Within PBEsol on r2SCAN+rVV10 geometries, Ba-substituted rocksalt MgO (4 Ba_Mg per 16-f.u. cell) (one SQS supercell relaxed to zero stress, P1 symmetry, pseudocubic a ≤ b ≤ c) (remark: not checked against measurements; the rock-salt cell is probably only metastable; the rock-salt cell is partly reconstructed) is found to have a ⟨Z*bb⟩ of Ba of 2.35 e and a mean Born effective charge Z*cc of Ba of 2.89 e.